| Compound | Space group | Functional | Result |
|---|---|---|---|
| rhombohedral N5Ti4V | R-3m, No. 166 | DFT-PBEsol | density of states N(E) averaged over approximately EF ± 0.2 eV 0.448 states/eV per atom |
| trigonal AlAsBSb | P3m1, No. 156 | DFT-HSE06 | calculated smallest valence-to-conduction band gap at the same k-point 1.542 eV |